| formula | symmetry | case | method | remark | result |
|---|---|---|---|---|---|
| Pd2BaP2 | Cmme, orthorhombic | - | DFT-PBEsol | - | lattice constant a 6.150 Å; b-axis lattice constant 6.156 Å; lattice constant c 9.843 Å |
| Ge2C | I4_1/amd, tetragonal | - | r2SCAN+rVV10 | - | DOS within ~0.2 eV of E_F 0.099 states/eV per atom |
| CuAg4La5 | P4/mmm, tetragonal | (101)-oriented surface, 10.8 Å slab | vdW-DF-cx | - | WF 2.51 eV |
| AgPd2Sr2 | P4/mbm, tetragonal | substitutional Zn on the Pd site, substituted fraction x = 1/12 | DFT (r2SCAN) | - | DOS within ~0.4 eV of E_F 0.416 states/eV per atom |
| TeSeO4 | Pmc2_1, orthorhombic | - | r2SCAN+D3(BJ) | - | strong-absorption edge at α = 10 × 10⁴ cm⁻¹ 4.211 eV; reflectance R at λ = 589 nm 14.85 %; refractive index at a wavelength of 589 nm 2.254; extinction coefficient κ (λ = 589 nm) 0.000; refractive index at a wavelength of 193 nm 2.067; extinction coefficient κ (λ = 193 nm) 1.446 |
| SnAuCa4N2 | Amm2, orthorhombic | - | DFT (r2SCAN) | - | volume per atom 21.0 Å^3/atom |
| ordered Mg0.25Zn0.75S0.5Se0.5 | R3m, rhombohedral | neutral antisite Se on the S sublattice (next to 1 Mg and 3 Zn), 32-atom host supercell, chemical potentials taken from the elemental phases | DFT-PBEsol | - | energy of formation 0.27 eV |
| Pd2CoSb8 | P-1, triclinic | - | PBEsol+DMFT | - | max. long-lived d moment (PM state) 0.073 μ_B; largest instantaneous d-shell magnetic moment 1.330 μ_B; QP mass enhancement 1.056 |
| BiY4P3S4 | I-42m, tetragonal | - | hybrid DFT (HSE06) | doubtful: the cell and its end members may not have kept one structure | formation energy referenced to the P4/nmm phases of YBiS and YPS 7.549 meV/atom |
| Sc2HfIr9 | P4/mmm | neutral O interstitial, 24-atom cell | GAM | - | DOS within ~0.4 eV of E_F 0.784 states/eV per atom |
| MnNaCs2H6 | P-3m1, trigonal | (11-20)-oriented surface, 12.4 Å slab | MS0 | doubtful: it includes the strain energy of another functional's geometry | surface energy 0.25 J/m² |
| PbSnTi6 | F4_132, cubic | - | SevenNet-0 (machine-learned potential) | - | volume per atom 18.2 Å^3/atom |